Ag2GaK3Se4 in P21/c, temperature: 300 by Boltzmann equation in PET-MAD, on a structure that the potential relaxed and DFT didn't => Tr(κL)/3 at 300 K (BTE, ML interatomic potential) 0.34 W/(m K), maximum directional lattice thermal conductivity κ_lat at T = 300 K (BTE with MLIP force constants) 0.40 W/(m K), smallest principal value of the MLIP-based BTE lattice thermal conductivity tensor at 300 K 0.30 W/(m K), κL,max/κL,min at 300 K (MLIP, BTE) 1.32, isotropic average of κl at 300 K in the absence of isotopic disorder (MLFF-based Boltzmann transport calculation) 0.34 W/(m K), MLIP-predicted mean relative line width of the phonon modes at 300 K from the Peierls-Boltzmann equation 6.73 %
Sr2GeO4 in P21/c, temperature: 300 by Boltzmann equation in PET-MAD, on a structure that the potential relaxed and DFT didn't => Tr(κL)/3 at 300 K (BTE, ML interatomic potential) 2.03 W/(m K), maximum directional lattice thermal conductivity κ_lat at T = 300 K (BTE with MLIP force constants) 2.56 W/(m K), smallest principal value of the MLIP-based BTE lattice thermal conductivity tensor at 300 K 1.60 W/(m K), κL,max/κL,min at 300 K (MLIP, BTE) 1.60, isotropic average of κl at 300 K in the absence of isotopic disorder (MLFF-based Boltzmann transport calculation) 2.03 W/(m K), MLIP-predicted mean relative line width of the phonon modes at 300 K from the Peierls-Boltzmann equation 3.20 %
AlLuSe3 in R3m, temperature: 300 by Boltzmann equation in PET-MAD, on a structure that the potential relaxed and DFT didn't => Tr(κL)/3 at 300 K (BTE, ML interatomic potential) 10.71 W/(m K), maximum directional lattice thermal conductivity κ_lat at T = 300 K (BTE with MLIP force constants) 14.99 W/(m K), smallest principal value of the MLIP-based BTE lattice thermal conductivity tensor at 300 K 2.15 W/(m K), κL,max/κL,min at 300 K (MLIP, BTE) 6.98, isotropic average of κl at 300 K in the absence of isotopic disorder (MLFF-based Boltzmann transport calculation) 11.16 W/(m K), MLIP-predicted mean relative line width of the phonon modes at 300 K from the Peierls-Boltzmann equation 0.70 %
MgN4P2 in I-4, temperature: 300 by Boltzmann equation in PET-MAD, on a structure that the potential relaxed and DFT didn't => Tr(κL)/3 at 300 K (BTE, ML interatomic potential) 28.30 W/(m K), maximum directional lattice thermal conductivity κ_lat at T = 300 K (BTE with MLIP force constants) 28.52 W/(m K), smallest principal value of the MLIP-based BTE lattice thermal conductivity tensor at 300 K 27.86 W/(m K), κL,max/κL,min at 300 K (MLIP, BTE) 1.02, isotropic average of κl at 300 K in the absence of isotopic disorder (MLFF-based Boltzmann transport calculation) 28.78 W/(m K), MLIP-predicted mean relative line width of the phonon modes at 300 K from the Peierls-Boltzmann equation 1.10 %
O12W3Y2 in P-1, temperature: 300 by Boltzmann equation in PET-MAD, on a structure that the potential relaxed and DFT didn't => Tr(κL)/3 at 300 K (BTE, ML interatomic potential) 1.44 W/(m K), maximum directional lattice thermal conductivity κ_lat at T = 300 K (BTE with MLIP force constants) 1.57 W/(m K), smallest principal value of the MLIP-based BTE lattice thermal conductivity tensor at 300 K 1.22 W/(m K), κL,max/κL,min at 300 K (MLIP, BTE) 1.28, isotropic average of κl at 300 K in the absence of isotopic disorder (MLFF-based Boltzmann transport calculation) 1.44 W/(m K), MLIP-predicted mean relative line width of the phonon modes at 300 K from the Peierls-Boltzmann equation 3.46 %
N2OSi2 in Pbcn, temperature: 300 by Boltzmann equation in PET-MAD, on a structure that the potential relaxed and DFT didn't => Tr(κL)/3 at 300 K (BTE, ML interatomic potential) 61.63 W/(m K), maximum directional lattice thermal conductivity κ_lat at T = 300 K (BTE with MLIP force constants) 73.41 W/(m K), smallest principal value of the MLIP-based BTE lattice thermal conductivity tensor at 300 K 40.09 W/(m K), κL,max/κL,min at 300 K (MLIP, BTE) 1.83, isotropic average of κl at 300 K in the absence of isotopic disorder (MLFF-based Boltzmann transport calculation) 62.43 W/(m K), MLIP-predicted mean relative line width of the phonon modes at 300 K from the Peierls-Boltzmann equation 0.41 %
AuCuTe4W in I222, temperature: 300 by Boltzmann equation in PET-MAD, on a structure that the potential relaxed and DFT didn't => Tr(κL)/3 at 300 K (BTE, ML interatomic potential) 1.64 W/(m K), maximum directional lattice thermal conductivity κ_lat at T = 300 K (BTE with MLIP force constants) 2.42 W/(m K), smallest principal value of the MLIP-based BTE lattice thermal conductivity tensor at 300 K 0.49 W/(m K), κL,max/κL,min at 300 K (MLIP, BTE) 4.98, isotropic average of κl at 300 K in the absence of isotopic disorder (MLFF-based Boltzmann transport calculation) 1.65 W/(m K), MLIP-predicted mean relative line width of the phonon modes at 300 K from the Peierls-Boltzmann equation 2.60 %
Ba3BN3 in P63/m, temperature: 300 by Boltzmann equation in PET-MAD, on a structure that the potential relaxed and DFT didn't => Tr(κL)/3 at 300 K (BTE, ML interatomic potential) 1.07 W/(m K), maximum directional lattice thermal conductivity κ_lat at T = 300 K (BTE with MLIP force constants) 1.48 W/(m K), smallest principal value of the MLIP-based BTE lattice thermal conductivity tensor at 300 K 0.87 W/(m K), κL,max/κL,min at 300 K (MLIP, BTE) 1.70, isotropic average of κl at 300 K in the absence of isotopic disorder (MLFF-based Boltzmann transport calculation) 1.08 W/(m K), MLIP-predicted mean relative line width of the phonon modes at 300 K from the Peierls-Boltzmann equation 7.19 %